[PBE] W2Mo3, (100) film, about 13 Å thick ({211} on the underlying cubic axes): density of states within about 0.2 eV of the Fermi level = 0.736 states/eV per atom
[PBE] cubic PbGe [F4̄3m, #216], (110) surface plane, d_slab = 13.7 Å (remark: doubtful): density of states within about 0.2 eV of the Fermi level = 0.221 states/eV per atom
[PBEsol] MnAlGe, (001)-oriented slab, with a thickness of about 12 Å: density of states within about 0.2 eV of the Fermi level = 0.517 states/eV per atom, spin polarisation near the Fermi level = -8.05 %, largest spin moment on one atom = 1.970 μB
[PBE] rhombohedral AuAg [R3̄m, #166], (112̄0) surface plane, d_slab = 5.9 Å (remark: doubtful): density of states within about 0.2 eV of the Fermi level = 0.409 states/eV per atom
[PBEsol] tetragonal InBi [P4/nmm, #129], (100) surface plane, d_slab = 9.8 Å (remark: doubtful): density of states within about 0.2 eV of the Fermi level = 0.412 states/eV per atom
[PBE] TiTaGe2Si2 [C2], (100) surface, 8.5 Å film: density of states within about 0.2 eV of the Fermi level = 0.582 states/eV per atom
[LDA] orthorhombic Ge₃Si₂C [Imm2, #44], (100) surface plane, d_slab = 5.5 Å: density of states within about 0.2 eV of the Fermi level = 0.390 states/eV per atom
[r²SCAN] tetragonal InSn [P4/mmm, #123]: density of states within about 0.2 eV of the Fermi level = 0.471 states/eV per atom, mean Fermi velocity = 11.48 10⁵ m/s
[PBEsol] tetragonal RuIrSi₂ [P4/mmm, #123], (110) surface plane, d_slab = 10.5 Å: density of states within about 0.2 eV of the Fermi level = 0.329 states/eV per atom
[PBEsol] 3R-NbSe₂ [R3m, #160], nanosheet, 3-layer: density of states within about 0.2 eV of the Fermi level = 0.843 states/eV per atom
[PBEsol] tetragonal CoRuAl₂ [P4/mmm, #123], (110) surface plane, d_slab = 10.3 Å: density of states within about 0.2 eV of the Fermi level = 0.809 states/eV per atom
[PBEsol+SOC] ReRu [R-3m]: density of states within about 0.2 eV of the Fermi level = 0.991 states/eV per atom, mean Fermi velocity = 5.488 10⁵ m/s
[PBEsol] L10 NiFe, (110) surface plane, d_slab = 8.7 Å: density of states within about 0.2 eV of the Fermi level = 0.869 states/eV per atom, spin polarisation near the Fermi level = -56.60 %, largest spin moment on one atom = 2.894 μB
[LDA] VB, (110)-oriented slab, with a thickness of about 8 Å: density of states within about 0.2 eV of the Fermi level = 0.771 states/eV per atom
[revPBE] hexagonal Hf [P6/mmm, #191], (0001) surface plane, d_slab = 16.2 Å: density of states within about 0.2 eV of the Fermi level = 0.719 states/eV per atom
[PBE] hexagonal MoRu [P6̄m2, #187], (112̄0) surface plane, d_slab = 9.6 Å: density of states within about 0.2 eV of the Fermi level = 1.018 states/eV per atom
[LDA] monoclinic AlCu [C2/m, #12]: density of states within about 0.2 eV of the Fermi level = 0.304 states/eV per atom, mean Fermi velocity = 9.814 10⁵ m/s
[PBE] tetragonal AgNiCuAl [P4mm, #99]: density of states within about 0.2 eV of the Fermi level = 0.385 states/eV per atom, mean Fermi velocity = 6.922 10⁵ m/s
[PBEsol] monoclinic Pt₂Ni₃ [C2/m, #12], (001) surface plane, d_slab = 4.1 Å: density of states within about 0.2 eV of the Fermi level = 1.761 states/eV per atom, spin polarisation near the Fermi level = -66.71 %, largest spin moment on one atom = 0.896 μB
[PBE] Ti, (0001)-oriented slab, ~9 Å thick, outermost Ti replaced by Ag: density of states within about 0.2 eV of the Fermi level = 1.072 states/eV per atom
[LDA] monoclinic CuAu₂ [C2/c, #15]: density of states within about 0.2 eV of the Fermi level = 0.279 states/eV per atom
[LDA] tetragonal LaMnAs [P4/nmm, #129]: density of states within about 0.2 eV of the Fermi level = 0.831 states/eV per atom, spin polarisation near the Fermi level = -68.74 %, largest spin moment on one atom = 1.131 μB
[BLYP] hexagonal WTiSi₂ [P6̄m2, #187]: density of states within about 0.2 eV of the Fermi level = 0.452 states/eV per atom, mean Fermi velocity = 4.243 10⁵ m/s
[PBEsol] hexagonal ThPd₂H₂ [P6/mmm, #191], (112̄0) surface plane, d_slab = 4.6 Å: density of states within about 0.2 eV of the Fermi level = 0.479 states/eV per atom